We ran r2SCAN+rVV10 on hexagonal wurtzite ZnO with 8.33% anion-site Se doping (relaxed lattice, Zn₄₈O₄₄Se₄ simulation cell) and found that its average Bader charge per Zn atom is 1.25 e, its average Bader charge per O atom is -1.28 e and its average Bader charge per Se atom is -0.90 e. We ran DD-RSH-CAM on O on P's site in In4AsP3 (P-43m) (an ordered alloy) (remark: this method missed its lab check) and found that its highest stable charge state is 1 e. When the reaction GeHF₂Cl(g) + e⁻ → GeHF₂(g) + Cl⁻(g) is calculated with ωB97M-V//ωB97X-D3(BJ) (remark: not checked against measurements), the E_th (thermochemical, 0 K) is 0.50 eV. When cyclo[CH(SiH)CHCHCHCH] adsorbed on Ni/Si-terminated NiSi(010) (axes b < a < c) is calculated with rev-vdW-DF2, the shortest Si(adsorbate)–Si(surface) bond length is 2.33 Å, the minimum adsorbate–surface Si–Ni distance is 2.36 Å, the minimum adsorbate–surface C–Si distance is 1.93 Å, the minimum adsorbate–surface C–Ni distance is 2.15 Å, the intramolecular Si–H bond length of the adsorbed species is 1.50 Å and the intramolecular Si–C bond length of the adsorbed species is 1.96 Å. We ran transition-state theory on r2SCAN+rVV10 on the reaction AsH3 → AsH2* + H* (opening one of the surface's Si-Si bonds) on Cl-passivated Si(100)-2×1 with each dimer atom bonded to one Cl (surface cell area 1.18 nm², p = 10 Pa) (remark: this method missed its lab check on sticking probabilities; with estimated vibrations) and found that its log10(A / s⁻¹) for the reaction from the adsorbed state at 250 °C is 10.6 and its log10(k/s⁻¹) from the adsorbed state at 250 °C is -8.2. We ran detailed balance with unit sticking on rev-vdW-DF2 on Ir(acac)3 adsorbed on Si-terminated IrSi(011) (axes b < a < c) (acac: acetylacetonate) (remark: this method missed its lab check on binding energies) and found that its log10 k_des (s⁻¹) at 200 °C is 0.7, its log10 k_des (s⁻¹) at 300 °C is 4.3 and its log10 k_des (s⁻¹) at 400 °C is 6.8. When an O atom (bonded to 2 In and 2 Zn; 3.81 Å from the defect) at interstitial H (charge +1; as a hydroxyl; nearest metals Zn at 2.5 Å, In at 2.6 Å, In at 2.7 Å, In at 2.9 Å and In at 3.2 Å) in amorphous indium gallium zinc oxide with an atomic ratio of In:Ga:Zn = 2:1:1 is calculated with LAK on r2SCAN geometries (remark: such values missed their lab check; a learned potential made the glass), the ¹⁷O quadrupole coupling constant (C_Q) is 2.13 MHz. We ran CCSD(T)//ωB97X-D3(BJ) on the gas-phase dissociative ionization e⁻ + IrOCl2 → IrCl2 + O⁺ + 2 e⁻ (remark: not checked against measurements; a large triples correction) and found that its E_th (thermochemical, 0 K) is 17.80 eV.